First-principles data

| formula | space group | case | method | result |
|---|---|---|---|---|
| Co2AlSi2 | P-3m1, trigonal | - | r2SCAN-L | atomic volume 12.1 A^3/atom |
| InAl3P2Sb2 | Cm, monoclinic | +1% biaxial strain in the (001) plane | SevenNet-0 (machine-learned potential) | wavenumber of the lowest-lying optical phonon at the Brillouin zone centre (negative if imaginary) 59.57 cm-1 |
| SrMg2InSn | I4mm | +5.4% shear strain between [110] and [001] | GGA-PBEsol | density of states within about 0.2 eV of the Fermi energy 0.274 states/eV per atom; strain energy 8.025 meV/atom; shear stress component 1.717 GPa |
| ordered ZnS0.8Te0.2 | P3m1, trigonal | -3% uniaxial strain along [1-100] | HSE | wavenumber of the lowest-lying optical phonon at the Brillouin zone centre (negative if imaginary) 22.75 cm-1 |